Computed values

- Sc3GeS2 [Immm], (103) surface: DFT-r2SCAN adsorption energy of whole H2 in r2SCAN -0.22 eV
- Hg3S2Te (0 1 0) [Imm2]: DFT-r2SCAN adsorption energy of whole H2 in r2SCAN -0.07 eV